Calculated properties

Formula & Space group & Case & Method & Remark & Result & expt. \\
\hline
InGa6P7 & Imm2 & - & HSE & - & computed widest band gap in the vicinity of the Fermi level 2.163 eV; computed highest occupied to lowest unoccupied eigenvalue gap 2.163 eV & - \\
TlCl (thallium(I) chloride) & #225 & (001) surface plane, 12.7 Å thick & evGW0@r2SCAN & - & computed direct gap E_g,dir 5.415 eV & bulk TlCl (Pm-3m): smallest direct gap 3.42 eV \\
HfAuAl & #216 & neutral Hf-on-Al antisite (HfAl), calculated in a cell of 48 atoms & DD-RSH-CAM & - & net spin magnetic moment per cell 1 Bohr magnetons; largest local magnetic moment (spin contribution) 0.459 Bohr magnetons & - \\
ordered In0.125Ga0.875P0.25As0.75 & #35 & Bi-on-As substitution (BiAs) (site 3 of 3), 1-in-12 replacement & r²SCAN & - & a-axis length 8.077 angstrom; b 8.080 angstrom; cell length c 11.40 angstrom; ⟨d_NN⟩ (dopant site, 4-fold coordination) 2.638 angstrom; relative variation of the volume per atom 2.175 % & - \\
Ni2AgAl3 & #156 & Co-on-Ni substitution (CoNi) (6-fold site), 1-in-8 replacement & LDA & doubtful: it includes the strain energy of another functional's geometry & substitutional energy 0.32 eV & - \\
ThAsS & #129 & (101) surface plane, 3.6 Å thick & r²SCAN & - & surface energy γ 0.93 J m⁻² & - \\
Ga6PSb5 & #25 & Al-on-Ga substitution (AlGa) (site 3 of 4), 1-in-24 replacement & r²SCAN & - & a-axis length 4.256 angstrom; b 12.81 angstrom; cell length c 5.999 angstrom; ⟨d_NN⟩ (dopant site, 4-fold coordination) 2.643 angstrom; relative variation of the volume per atom 0.117 % & - \\
PbBiPO5 & #2 & - & r²SCAN & - & volume 15.3 Å³ per atom & - \\
FePt2Ni8 & #12 & - & EAM (force field) & without LO-TO splitting & maximum zone-center phonon frequency (no LO-TO splitting) 296 cm-1 & - \\
ordered Ba0.5Sr0.5Te & #123 & neutral Te vacancy defect (VTe) (next to 2 Ba and 4 Sr), supercell size: 32 atoms, reference: pure elements & GGA-PBEsol & - & formation energy E_f 4.02 eV & - \\
Zr3Ge2 & #127 & Nb-on-Zr substitution (NbZr) (4-fold site), 1-in-18 replacement & r2SCAN+D3(BJ) & - & density of states N(E) averaged over approximately E_F ± 0.4 eV 0.642 states/eV per atom & - \\
BaNiAuP & #129 & (101) surface plane, 11.0 Å thick & GAM & - & density of states N(E) averaged over approximately E_F ± 0.2 eV 0.575 states/eV per atom & - \\
ordered Cd0.8Hg0.2S0.6Te0.4 & #8 & (010) surface plane, 8.6 Å thick & HISS & doubtful: it includes the strain energy of another functional's geometry & surface energy γ 0.29 J m⁻² & - \\
W2Mo5 & I4/mmm & - & EAM (force field) & without LO-TO splitting & maximum zone-center phonon frequency (no LO-TO splitting) 248 cm-1 & - \\
Na2ZnGeO4 & #7 & N-on-O substitution (NO) (site 1 of 4), 1-in-16 replacement & DD-r2SCANH & - & computed widest band gap in the vicinity of the Fermi level 5.065 eV; computed highest occupied to lowest unoccupied eigenvalue gap 5.065 eV; net spin magnetic moment per cell 1 Bohr magnetons; largest local magnetic moment (spin contribution) 0.608 Bohr magnetons & - \\
BaZn2Si2 & #139 & (100) surface plane, 6.7 Å thick & PBEsol+D3 & - & electron work function 3.63 eV & - \\
FrRb2Br3 & #164 & neutral Fr-on-Rb antisite (FrRb), supercell size: 24 atoms, reference: pure elements & GGA-PBEsol & - & formation energy E_f 0.16 eV & - \\
Sn2GeSi2 & C2/m & - & HISS & doubtful & density of states N(E) averaged over approximately E_F ± 0.4 eV 0.075 states/eV per atom & - \\
CrPd14Te & #123 & neutral Te-on-Pd antisite (TePd) (site 1 of 5), calculated in a cell of 32 atoms & HSE & doubtful & net spin magnetic moment per cell 5.988 Bohr magnetons & - \\
K2TlCl3 & #71 & neutral K-on-Tl antisite (KTl), calculated in a cell of 30 atoms & HSE & - & computed widest band gap in the vicinity of the Fermi level 5.163 eV; computed highest occupied to lowest unoccupied eigenvalue gap 5.163 eV & - \\
Ge3Si2C & #119 & - & GGA-PBEsol & - & density of states N(E) averaged over approximately E_F ± 0.4 eV 0.087 states/eV per atom & - \\
BaLaCuS3 & #62 & Cl-on-S substitution (ClS) (site 1 of 3), 1-in-24 replacement & r²SCAN & - & a-axis length 11.38 angstrom; b 4.234 angstrom; cell length c 11.85 angstrom; mean separation between the doped site and its nearest neighbour (NN) 2.852 angstrom; relative variation of the volume per atom 0.073 % & - \\
Ti4GaSn & P-6m2 & Al substituting for Ga, 1 in 6 & GGA-PBEsol & - & density of states N(E) averaged over approximately E_F ± 0.4 eV 1.007 states/eV per atom & - \\
NaAg2Tl3S6 & #12 & - & GGA-PBEsol & - & bulk elastic modulus 58 GPa & - \\